DFT results

* amorphous SiO2 at a free-OH density of 1.4 nm⁻², ligand transfer O* + GeF4 → O-GeF3* + F*, which hands F to a top Si atom (originally bonded to 4 O), lateral cell area of 1.45 nm²: HSE06-D3(BJ)//r2SCAN+rVV10 (remark: not checked against measurements; one patch of a glass that a learned potential made; the site is in a strained three-membered ring; the surface is metastable, as it has a lower form) adsorption energy before reaction (negative if bound) -0.50 eV, reaction energy from the separated reactants to the product -2.08 eV